Ag2Co5 in I4/mmm; MACE-MPA-0 (machine-learned potential); G_VRH: 44.66 GPa; Young's modulus (Voigt–Reuss–Hill average): 120.3 GPa; C11: 220.7 GPa; C12: 57.67 GPa; C13: 120.6 GPa; C33: 139.8 GPa